{"compound": "Sr2Zn2As3", "space_group": "C2/m", "system": "Ag at the Zn position (Ag_Zn) (site 1 of 2), site fraction 1/12", "method": "SG4", "remark": "doubtful: it includes the strain energy of another functional's geometry", "substitution energy E_sub [eV]": 0.52}
{"compound": "Ba2Bi2Se5", "space_group": "P-3m1", "system": "As substituting for Se (next to 3 Bi), 1 in 20", "method": "SCAN", "remark": "doubtful: it includes the strain energy of another functional's geometry", "substitution energy E_sub [eV]": 1.58}
{"compound": "RhAg2Au6", "space_group": "Immm", "method": "PBEsol", "formation energy from the elements [eV per atom]": 0.03}
{"compound": "Cd2Sn2As3P", "space_group": "Fmm2", "method": "r2SCAN", "DOS near E_F (about ±0.4 eV) [states/eV per atom]": 0.069, "E_mix (ref. CdSnAs2 and CdSnP2, both P-4m2) [meV atom⁻¹]": 2.102}
{"compound": "Y3Sc2In2N7", "space_group": "R3m", "system": "La at the Y position (La_Y) (site 1 of 3), site fraction 1/9", "method": "r2SCAN", "substitution energy E_sub [eV]": 1.53}
{"compound": "BaSrPt2Al3", "space_group": "Cm", "method": "HSE06", "calculated band-gap energy [eV]": 0.00}
{"compound": "RbSO2H", "space_group": "C2/m", "system": "neutral O vacancy (V_O) (site 2 of 3), supercell size: 40 atoms", "method": "r2SCAN", "average nearest-neighbor outward relaxation at the defect site [angstrom]": 0.036, "maximum atomic displacement in the host lattice [angstrom]": 0.135}
{"compound": "PdAu12Ag3", "space_group": "P4/mmm", "system": "neutral Ag vacancy (site 1 of 2), 32-atom cell, from the pure elements", "method": "PET-OMat-S (machine-learned potential)", "formation enthalpy [eV]": 0.55}